DFT results

ThCuAsO (P4/nmm) was studied in r²SCAN, where its net spin moment equals 0.00 μB/atom.